First-principles data

| formula | symmetry | case | theory | remark | maximum power factor per unit relaxation time (PF/τ) for Seebeck magnitudes ≥ 100 μV/K at 300 K [×10¹⁰ W/(m K² s)] |
|---|---|---|---|---|---|
| Bi2 Ge1 Se4 | R-3m | hole carriers | r2SCAN + spin-orbit coupling | The undoped crystal's own electrons and holes change the coefficient by 10 μV/K or more up to 10¹⁹ per cm³ at 600 K and up to 10²⁰ at 900 K, and the second set's often at heavier doping and lower temperature too. Those values hang on the gap, and on giving electrons and holes the same relaxation time. r2SCAN usually makes a gap too narrow. HSE06 gives these bands a gap of 0.33 eV | 27 |